Computed values

formula & symmetry & functional & result \\
\hline
CoMo2S4 & C2/c & r2SCAN & field gradient Vzz (Co) 5.97 ×10²¹ V/m²; field gradient's asymmetry (Co) 0.26; quadrupole coupling size (Co) 60.6 MHz; highest NQR line (Co) 12.9 MHz \\
I3 La3 Pb1 & I4$_{1}$32 & r²SCAN+rVV10 & field gradient Vzz (Pb) 1.45 ×10²¹ V/m²; field gradient's asymmetry (Pb) 0.00; field gradient Vzz (La) 6.91 ×10²¹ V/m²; field gradient's asymmetry (La) 0.31; quadrupole coupling size (La) 34.4 MHz; highest NQR line (La) 7.30 MHz \\
Fe4 Mn1 Y1 & F$\bar{4}$3m & r2SCAN & field gradient Vzz (Y) 0.00 ×10²¹ V/m²; field gradient Vzz (Mn) 0.00 ×10²¹ V/m²; field gradient Vzz (Fe) -6.88 ×10²¹ V/m²; field gradient's asymmetry (Fe) 0.00 \\
Mg1 Mo4 Rh5 & P4/mmm & r2SCAN & field gradient Vzz (Mg) 0.04 ×10²¹ V/m² \\
Bi1 F10 Nb1 & P$\bar{1}$ & r²SCAN+rVV10 & field gradient Vzz (Bi) -23.2 ×10²¹ V/m²; field gradient's asymmetry (Bi) 0.84; quadrupole coupling size (Bi) 236 MHz; highest NQR line (Bi) 37.0 MHz; field gradient Vzz (Nb) -13.5 ×10²¹ V/m²; field gradient's asymmetry (Nb) 0.39 \\
HfZr2N & Cmc21 & r2SCAN & field gradient Vzz (Hf) 16.8 ×10²¹ V/m²; field gradient's asymmetry (Hf) 0.47; quadrupole coupling size (Hf) 1366 MHz; highest NQR line (Hf) 286 MHz; field gradient Vzz (N) 0.66 ×10²¹ V/m²; field gradient's asymmetry (N) 0.54 \\
Co3 Te8 & R$\bar{3}$ & r2SCAN & field gradient Vzz (Co) 3.51 ×10²¹ V/m²; field gradient's asymmetry (Co) 0.92; quadrupole coupling size (Co) 35.6 MHz; highest NQR line (Co) 6.93 MHz \\
B1 Ge1 La1 Rh3 & Cmcm & r2SCAN & field gradient Vzz (La) 3.53 ×10²¹ V/m²; field gradient's asymmetry (La) 0.14; quadrupole coupling size (La) 17.6 MHz; highest NQR line (La) 3.76 MHz; field gradient Vzz (Ge) -11.0 ×10²¹ V/m²; field gradient's asymmetry (Ge) 0.13 \\
Cl6 In1 Na1 Pb1 & P$\bar{3}$1c & r²SCAN+rVV10 & field gradient Vzz (Na) 0.19 ×10²¹ V/m²; field gradient's asymmetry (Na) 0.00; quadrupole coupling size (Na) 0.478 MHz; highest NQR line (Na) 0.239 MHz; field gradient Vzz (Pb) 1.11 ×10²¹ V/m²; field gradient's asymmetry (Pb) 0.00 \\
Ag2 O12 P4 Sr1 & P4/nbm & r2SCAN & field gradient Vzz (P) -7.80 ×10²¹ V/m²; field gradient's asymmetry (P) 0.64 \\
Ni1 Y1 Zn2 & Cmcm & r2SCAN & field gradient Vzz (Zn) -2.59 ×10²¹ V/m²; field gradient's asymmetry (Zn) 0.95; quadrupole coupling size (Zn) 7.65 MHz; highest NQR line (Zn) 2.04 MHz \\
Cu3 Ge1 O10 P2 & P2$_{1}$/m & r2SCAN & field gradient Vzz (Ge) -8.64 ×10²¹ V/m²; field gradient's asymmetry (Ge) 0.86; quadrupole coupling size (Ge) 40.9 MHz; highest NQR line (Ge) 6.39 MHz \\
As2 In2 Sr1 & P6$_{3}$/mmc & r²SCAN+rVV10 & field gradient Vzz (Sr) 0.42 ×10²¹ V/m²; field gradient's asymmetry (Sr) 0.00; quadrupole coupling size (Sr) 3.11 MHz; highest NQR line (Sr) 0.518 MHz; field gradient Vzz (In) -10.5 ×10²¹ V/m²; field gradient's asymmetry (In) 0.00 \\
YNi2Al & R-3m & r2SCAN & field gradient Vzz (Y) -8.00 ×10²¹ V/m²; field gradient's asymmetry (Y) 0.00; field gradient Vzz (Ni) 4.72 ×10²¹ V/m²; field gradient's asymmetry (Ni) 0.00; quadrupole coupling size (Ni) 18.5 MHz; highest NQR line (Ni) 9.25 MHz \\
Ba3 Cu2 P4 Zn2 & P$\bar{3}$m1 & r2SCAN & field gradient Vzz (Cu) 12.8 ×10²¹ V/m²; field gradient's asymmetry (Cu) 0.00; quadrupole coupling size (Cu) 68.2 MHz; highest NQR line (Cu) 34.1 MHz; field gradient Vzz (Zn) 0.37 ×10²¹ V/m²; field gradient's asymmetry (Zn) 0.00 \\
Al1 C1 Co2 Y1 & Cmcm & r2SCAN & field gradient Vzz (Al) 2.13 ×10²¹ V/m²; field gradient's asymmetry (Al) 0.17; quadrupole coupling size (Al) 7.57 MHz; highest NQR line (Al) 2.26 MHz; field gradient Vzz (C) -2.84 ×10²¹ V/m²; field gradient's asymmetry (C) 0.27 \\
Mn1 Sn2 Ti6 & P$\bar{6}$2m & r2SCAN & field gradient Vzz (Mn) 7.82 ×10²¹ V/m²; field gradient's asymmetry (Mn) 0.03; quadrupole coupling size (Mn) 62.4 MHz; highest NQR line (Mn) 18.7 MHz; field gradient Vzz (Sn) 19.1 ×10²¹ V/m²; field gradient's asymmetry (Sn) 0.02 \\
Nb1 V3 W2 & Cmmm & r2SCAN & field gradient Vzz (Nb) 1.44 ×10²¹ V/m²; field gradient's asymmetry (Nb) 0.45; quadrupole coupling size (Nb) 11.2 MHz; highest NQR line (Nb) 1.83 MHz \\
Mn3Ga2Al2 & C2/m & r2SCAN & field gradient Vzz (Ga) 4.74 ×10²¹ V/m²; field gradient's asymmetry (Ga) 0.70; quadrupole coupling size (Ga) 19.6 MHz; highest NQR line (Ga) 10.6 MHz; field gradient Vzz (Al) 0.62 ×10²¹ V/m²; field gradient's asymmetry (Al) 0.14 \\
Au1 Cr2 S4 & Fd$\bar{3}$m & r2SCAN & field gradient Vzz (Au) 0.00 ×10²¹ V/m²; field gradient Vzz (Cr) -1.07 ×10²¹ V/m²; field gradient's asymmetry (Cr) 0.00; quadrupole coupling size (Cr) 3.88 MHz; highest NQR line (Cr) 1.94 MHz; field gradient Vzz (S) 5.06 ×10²¹ V/m² \\
Ga1 P1 Y2 & Cmcm & r2SCAN & field gradient Vzz (Ga) -3.87 ×10²¹ V/m²; field gradient's asymmetry (Ga) 0.25; quadrupole coupling size (Ga) 16.0 MHz; highest NQR line (Ga) 8.09 MHz; field gradient Vzz (P) -1.72 ×10²¹ V/m²; field gradient's asymmetry (P) 0.19 \\
ZrRhPdPt & Pmmm & r2SCAN & field gradient Vzz (Zr) -1.25 ×10²¹ V/m²; field gradient's asymmetry (Zr) 0.96; quadrupole coupling size (Zr) 5.31 MHz; highest NQR line (Zr) 1.41 MHz; field gradient Vzz (Rh) -5.12 ×10²¹ V/m²; field gradient's asymmetry (Rh) 0.12 \\
NaCu3F7 & C2/c & r²SCAN+U & field gradient Vzz (Na) 0.73 ×10²¹ V/m²; field gradient's asymmetry (Na) 0.91; quadrupole coupling size (Na) 1.85 MHz; highest NQR line (Na) 1.04 MHz \\
Hf2 P3 Y1 & Immm & r2SCAN & field gradient Vzz (Y) -3.80 ×10²¹ V/m²; field gradient's asymmetry (Y) 0.18; field gradient Vzz (Hf) 5.56 ×10²¹ V/m²; field gradient's asymmetry (Hf) 0.38; quadrupole coupling size (Hf) 453 MHz; highest NQR line (Hf) 95.6 MHz \\
RbIn2CrBr6 & P21/c & r²SCAN+U+rVV10 & field gradient Vzz (Rb) -2.94 ×10²¹ V/m²; field gradient's asymmetry (Rb) 0.79; quadrupole coupling size (Rb) 9.48 MHz; highest NQR line (Rb) 5.21 MHz; field gradient Vzz (In) 2.00 ×10²¹ V/m²; field gradient's asymmetry (In) 0.13 \\
Ba1 Mg2 Se3 & Immm & r²SCAN+rVV10 & field gradient Vzz (Ba) 2.42 ×10²¹ V/m²; field gradient's asymmetry (Ba) 0.44; quadrupole coupling size (Ba) 13.8 MHz; highest NQR line (Ba) 7.12 MHz; field gradient Vzz (Mg) -0.52 ×10²¹ V/m²; field gradient's asymmetry (Mg) 0.07 \\
CaMg5 & P6/mmm & r2SCAN & field gradient Vzz (Ca) 0.99 ×10²¹ V/m²; field gradient's asymmetry (Ca) 0.00; quadrupole coupling size (Ca) 0.977 MHz; highest NQR line (Ca) 0.209 MHz \\
C1 N1 Sb1 Zr3 & P$\bar{3}$m1 & r2SCAN & field gradient Vzz (C) 0.40 ×10²¹ V/m²; field gradient's asymmetry (C) 0.00; field gradient Vzz (Sb) -19.4 ×10²¹ V/m²; field gradient's asymmetry (Sb) 0.00; quadrupole coupling size (Sb) 255 MHz; highest NQR line (Sb) 76.6 MHz \\
As2 Se1 Y3 & P$\bar{3}$m1 & r2SCAN & field gradient Vzz (As) 1.18 ×10²¹ V/m²; field gradient's asymmetry (As) 0.00; quadrupole coupling size (As) 8.89 MHz; highest NQR line (As) 4.45 MHz; field gradient Vzz (Se) -1.44 ×10²¹ V/m²; field gradient's asymmetry (Se) 0.00 \\
Ag1 As4 Au3 Sr2 & P$\bar{4}$m2 & r2SCAN & field gradient Vzz (Sr) 1.15 ×10²¹ V/m²; field gradient's asymmetry (Sr) 0.07; quadrupole coupling size (Sr) 8.47 MHz; highest NQR line (Sr) 1.41 MHz; field gradient Vzz (Ag) -0.80 ×10²¹ V/m²; field gradient's asymmetry (Ag) 0.00 \\
Ru1 Ta1 V1 & P4/nmm & r2SCAN & field gradient Vzz (Ta) 8.99 ×10²¹ V/m²; field gradient's asymmetry (Ta) 0.00; quadrupole coupling size (Ta) 689 MHz; highest NQR line (Ta) 148 MHz; field gradient Vzz (V) 0.13 ×10²¹ V/m²; field gradient's asymmetry (V) 0.00 \\
Cs2RbI3 & P-3m1 & r²SCAN+rVV10 & field gradient Vzz (Cs) -1.09 ×10²¹ V/m²; field gradient's asymmetry (Cs) 0.00; quadrupole coupling size (Cs) 0.090 MHz; highest NQR line (Cs) 0.019 MHz; field gradient Vzz (Rb) 0.84 ×10²¹ V/m²; field gradient's asymmetry (Rb) 0.00 \\